{"formula": "Au2AgZn(11-20) surface", "sg": "#166", "case": "4.3 Å thick", "xc": "PBEsol", "surface energy γ [J m-2]": 1.18}
{"formula": "InBSb2(11-20) surface", "sg": "#156", "case": "6.1 Å thick", "xc": "r2SCAN", "surface energy γ [J m-2]": 0.10}
{"formula": "FeAlGe(001) surface", "sg": "#129", "case": "16.4 Å thick", "xc": "AM05", "remark": "doubtful: it includes the strain energy of another functional's geometry", "surface energy γ [J m-2]": 1.54}
{"formula": "Mg2NiCu(110) surface", "sg": "#225", "case": "4.3 Å thick", "xc": "PBEsol", "surface energy γ [J m-2]": 1.08}
{"formula": "PbSn5Te6(010) surface", "sg": "#12", "case": "20.1 Å thick", "xc": "PBEsol", "surface energy γ [J m-2]": 0.38}
{"formula": "Ru3GeSi2(110) surface", "sg": "#123", "case": "4.2 Å thick", "xc": "PET-MAD-S 1.6 (machine-learned potential)", "surface energy γ [J m-2]": 1.81}
{"formula": "Zr2Pd4ZnAl", "sg": "P-3m1", "case": "(10-10) surface, 11.1 Å film", "xc": "vdW-DF3-opt2", "remark": "doubtful: it includes the strain energy of another functional's geometry", "surface energy γ [J m-2]": 2.16}
{"formula": "Ca2PdAu(010) surface", "sg": "#11", "case": "6.7 Å thick", "xc": "MS0", "remark": "doubtful: it includes the strain energy of another functional's geometry", "surface energy γ [J m-2]": 0.88}